Calculations on WNb6 [Fmmm] (-2.4% uniaxial strain along [100]) with PBEsol yield a maximum distance from W to its first-shell neighbors of 2.793 Å and a ⟨ε⊥⟩ of 0.902 %. With r2SCAN, we obtain for WGeO₄ [Pnna] a maximum distance from W to its first-shell neighbors of 2.086 Å. Calculations on HfWO₄ [Cmmm] with r2SCAN yield a maximum distance from W to its first-shell neighbors of 2.054 Å. Calculations on TaW [Cmmm] ([010] axis strained uniaxially by -1.5%) with r2SCAN yield a maximum distance from W to its first-shell neighbors of 2.796 Å and a ⟨ε⊥⟩ of 0.558 %. Calculations on MgZnW2O8 [P2] (+2% biaxial strain in the (001) plane) with PBE yield a maximum distance from W to its first-shell neighbors of 2.178 Å and a (001) out-of-plane strain of -1.387 %. Calculations on W2RuFe3 [Ama2] (+0.5% biaxial strain in the (010) plane) with PBEsol yield a maximum distance from W to its first-shell neighbors of 2.934 Å and a (010) out-of-plane strain of -0.367 %. Calculations on ordered WGe₀.₅Si₁.₅ [Amm2] with PBEsol yield a maximum distance from W to its first-shell neighbors of 2.698 Å. With PBE+D3(BJ), we obtain for WMo₃S₅Se₃ [Cm] (+0.8% isotropic strain within the (100) plane) a maximum distance from W to its first-shell neighbors of 2.537 Å and a (100) out-of-plane strain of -0.281 %. With LDA, we obtain for TiWO₅ [Amm2] ([010] axis strained uniaxially by -1.6%) a maximum distance from W to its first-shell neighbors of 2.013 Å and a ⟨ε⊥⟩ of 0.506 %. With r2SCAN, we obtain for W3C [Pnma] (-2.4% biaxial strain in the (010) plane) a maximum distance from W to its first-shell neighbors of 2.200 Å and a (010) out-of-plane strain of 2.608 %. Calculations on ordered W₀.₂₅Mo₀.₇₅ [Cmmm] ([010] axis strained uniaxially by -1.5%) with PBEsol yield a maximum distance from W to its first-shell neighbors of 2.739 Å and a ⟨ε⊥⟩ of 0.493 %. Calculations on WMoGeSi3 [Amm2] (-0.75% uniaxial strain along [001]) with PBE yield a maximum distance from W to its first-shell neighbors of 2.701 Å and a ⟨ε⊥⟩ of 0.132 %. With PBE+D3(BJ), we obtain for W3MoSe8 [Pmm2] (+3% uniaxial strain along [010]) a maximum distance from W to its first-shell neighbors of 2.538 Å and a ⟨ε⊥⟩ of -0.126 %. Calculations on W3Mo4 [Fmmm] (+1.6% biaxial strain in the (001) plane) with PBE yield a maximum distance from W to its first-shell neighbors of 2.793 Å and a (001) out-of-plane strain of -1.401 %. Calculations on NbW3S7Se [Pm] (+2% biaxial strain in the (001) plane) with PBE+D3(BJ) yield a maximum distance from W to its first-shell neighbors of 2.553 Å and a (001) out-of-plane strain of -0.495 %. Calculations on WReS₄ [P2₁/m] (pressurized to 1 GPa) with r²SCAN+D3(BJ) yield a maximum distance from W to its first-shell neighbors of 2.753 Å and a relative volume variation of -2.226 %. Calculations on W₂Nb₃ [Fmmm] (+1% isotropic strain within the (001) plane) with PBEsol yield a maximum distance from W to its first-shell neighbors of 3.236 Å and a (001) out-of-plane strain of -1.133 %. With PBE, we obtain for WCrGe2Si2 [Amm2] (-2% biaxial strain in the (100) plane) a maximum distance from W to its first-shell neighbors of 2.665 Å and a (100) out-of-plane strain of 0.741 %. Calculations on ordered W₀.₅Mo₀.₅ [Ama2] with r2SCAN yield a maximum distance from W to its first-shell neighbors of 3.099 Å. With PBEsol, we obtain for Hf₂W [Cmmm] ([010] axis strained uniaxially by +1.2%) a maximum distance from W to its first-shell neighbors of 2.639 Å and a ⟨ε⊥⟩ of -0.332 %. Calculations on W₃Mo₃B₂P₂ [Amm2] (-2% isotropic strain within the (001) plane) with PBEsol yield a maximum distance from W to its first-shell neighbors of 3.010 Å and a (001) out-of-plane strain of 1.822 %. With PBE, we obtain for orthorhombic WP₂ (+2.4% isotropic strain within the (001) plane) a maximum distance from W to its first-shell neighbors of 2.559 Å and a (001) out-of-plane strain of -1.580 %. With PBEsol, we obtain for ordered W₀.₅Mo₀.₅Si₂ [C2/m] ([100] axis strained uniaxially by +2%) a maximum distance from W to its first-shell neighbors of 2.666 Å and a ⟨ε⊥⟩ of -0.328 %. Calculations on Ta₂NbWAl₁₂ [Pmmm] with PBEsol yield a maximum distance from W to its first-shell neighbors of 2.845 Å.